crystal, space group, case, functional, remark, result
K4Au2BiAs, Amm2, -, r2SCAN+rVV10, -, electric field gradient Vzz at Au -46.6 ×10²¹ V/m²; asymmetry parameter of the electric field gradient at Au 0.09; modulus of the gold nuclear quadrupole coupling e²Qq/h 617 MHz; highest nuclear quadrupole resonance frequency of gold 309 MHz
Rb2KVI6, R-3, -, r2SCAN with spin–orbit coupling, -, I orbital moment for magnetization along the c axis 0.007 μB; m_orb(I) for M ∥ a 0.007 μB
InGaN2, I-42d, -, DFT (r2SCAN), -, polaron mass for holes 1.2 m₀
BaLaAgSe2S, Cmcm, "Gd incorporated on the La sublattice (Gd_La), defect formation energy minimized over growth conditions", r2SCAN+rVV10 with HSE06 band edges, -, defect formation energy of the 0 charge state for EF at the valence band edge -0.03 eV
zinc-blende AlAs, F-43m, Ti on Al's site, DD-RSH-CAM, -, donor level (0/+1) above Ev 0.53 eV; donor level (0/+1) below Ec 1.71 eV; acceptor level (-1/0) above Ev 1.76 eV; acceptor level (-1/0) below Ec 0.49 eV
Na3Pu2Cl8, C2/m, -, r2SCAN+rVV10 shifted to the HSE06 gap, -, ideal solar cell efficiency for a 0.5 μm thick absorber with direct absorption only 10.0 %
double perovskite Sr2YReO6, -, -, hybrid DFT (HSE06), -, theoretical direct band gap 1.61 eV
Zr7Ag, Fm-3m, -, DFT (r2SCAN), -, electron population outside the atomic regions per formula unit 0.08
PdAuSn6, C2/m, -, DFT (r2SCAN), -, electric field gradient Vzz at Au 5.65 ×10²¹ V/m²; asymmetry parameter of the electric field gradient at Au 0.16
InTe2Se, P21/m, n-type carriers, r2SCAN with spin–orbit coupling, "The undoped crystal's own electrons and holes change the coefficient by 10 μV/K or more up to 10²¹ per cm³ at 300 K, up to 10²¹ at 600 K and up to 10²¹ at 900 K, and the second set's often at heavier doping and lower temperature too. Those values, of which some even have their sign reversed, hang on the overlap, and on giving electrons and holes the same relaxation time. r2SCAN can close a real gap", maximum S²σ/τ at 900 K 0.035 ×10¹⁰ W/(m K² s)
Ba2Ho(BO3)2Cl, P21/m, "Mg incorporated on the Ho sublattice (Mg_Ho), defect formation energy minimized over growth conditions", r2SCAN with HSE06 band edges, further charges may be stable, defect formation energy with EF halfway between the VBM and CBM 0.25 eV
Y2ScPtAu2In3, Amm2, 197Au Mössbauer spectroscopy, DFT (r2SCAN), -, Au quadrupole splitting 2.83 mm/s; electric field gradient Vzz at Au 26.5 ×10²¹ V/m²; asymmetry parameter of the electric field gradient at Au 0.20